DFT results

formula  symmetry  system  functional  remark  result  lab value
Sn4S2SeTe  Pm  -  revTPSS  -  effective mass of electrons 0.25 m₀  -
Ba2ZnBi2  Ibam  +3% biaxial strain in the (010) plane, other dimensions held  MACE-MPA-0 (machine-learned potential)  -  energy relative to the unstrained structure 13.19 meV atom⁻¹; mean in-plane stress (negative in compression) 1.658 GPa  -
Ga2AlAs2Sb  P3m1  -  PET-OMat-S (machine-learned potential)  -  volume per atom 25.7 A^3/atom  -
SnGePCl  -  sheet, +0.75% biaxial strain in its plane  rev-vdW-DF2  doubtful  reciprocal of the direction-averaged inverse hole effective mass 0.604 m₀  -
FePd3  P4/mmm  on the lattice of FeCo3  DFT (PBE)  -  total magnetic moment per atom 0.75 μ_B/atom  unstrained FePd3 (Cu3Au type, Pm-3m): saturation moment per atom 1 μB (approximate value)
rubidium fluoride  Pm-3m  -  r2SCAN meta-GGA  -  E_f -2.84 eV atom⁻¹  RbF (Fm-3m): formation enthalpy -2.847 eV/atom (298 K)
HfVNi2  P4/mmm  -  SevenNet-l3i5 (machine-learned potential)  -  volume per atom 14.2 A^3/atom  -
NaAlNBr  R3m  -  r2SCAN+rVV10  doubtful: it includes the strain energy of another functional's geometry  E_f -0.23 eV atom⁻¹  -